DFT results

r²SCAN+rVV10 on r²SCAN geometries run on Si(111), with one CH3 on each top Si atom, recoil ejection of H from the surface, outward normal impulse on an outermost hydrogen atom bound to 1 surface carbon atom, 1.15 nm² simulation cell at 0 K (remark: the same calculation in r2SCAN missed its lab check on differences between elements' cohesive energies) finished: frozen-atom removal energy (to take neutral H far away with every atom frozen) = 4.64 eV